Calculated properties

When the O–C complex (O_{i}–C_{Si}) in alpha-quartz silica (space group P3221, No. 154) (charge -1, spin 1/2, about C1 symmetry, nucleus: O with 1 Si at 1.64 Å, part of the defect and with the most spin) is calculated with r2SCAN on HSE06 geometries (remark: this charge is never the stable one; in a test radical the isotropic part was over 25% off the all-electron value), the isotropic ¹⁷O hyperfine coupling a is -92.7 MHz and the axial ¹⁷O hyperfine coupling b (A∥ = a + 2b) is -125 MHz.
We ran r2SCAN on HSE06 geometries on Au substituting for Hf (Au_{Hf}) in baddeleyite-type hafnium oxide (charge -2, spin 1/2, about C1 symmetry, nucleus: O with 3 Hf at 2.13 to 2.18 Å and 1 Au at 2.23 Å, 2.23 Å from the atom with the most spin) (remark: in a test radical the isotropic part was over 25% off the all-electron value) and found that its isotropic ¹⁷O hyperfine coupling a is -75.3 MHz and its axial ¹⁷O hyperfine coupling b (A∥ = a + 2b) is -20.6 MHz.